When FeRh₅Al₆ in Immm, orthorhombic is calculated with DFT (r2SCAN), the atomic volume is 12.9 A^3/atom.

We ran DFT (r2SCAN) on the La₆FeTl₂(20-1) surface in C2/m, monoclinic (nonmagnetic calculation) and found that its E_vac − EF is 2.82 eV.

When the NaLiV₂O₆(001) surface in C2/c, monoclinic is calculated with DFT (r2SCAN), the surface energy σ is 0.46 J/m^2.

When anti-Ruddlesden–Popper Ca₄Bi₂O is calculated with AFQMC on cohesion (with the RPA's size correction), the AFQMC cohesive energy is 3.822 eV atom⁻¹ and the relative correlation contribution to the cohesive energy is 39 %.

We ran DFT (r2SCAN) on Mn₃Ni₉Ga₄ in P4/mmm, tetragonal and found that its maximum local magnetic moment is 3.62 μB, its μ_0M_s is 0.95 T, its abs((N_↑ − N_↓)/(N_↑ + N_↓)) at EF is 0.00 % and its energy advantage of parallel spin alignment over the best alternative arrangement is 24 meV per magnetic atom.

When Li2AgF5 in C2/m is calculated with hybrid DFT (HSE06), the calculated smallest direct band-gap energy Eg,dir is 1.70 eV.

When CuHg₂GaS₄ in I-42m, tetragonal is calculated with DFT (r2SCAN) (remark: the crystal is unstable), the reaction energy for loss of solid sulfur is 0.35 eV per S atom.

When inverse Heusler Mn₂CoSi in F-43m, cubic is calculated with DFT (r2SCAN), the rigidity modulus is 116 GPa and the modulus of elasticity is 283 GPa.